First-principles data

According to r2SCAN, the rhombohedral CuNi3Mg2 (11-23) surface in R-3m (no spin) has a work function of 4.15 eV.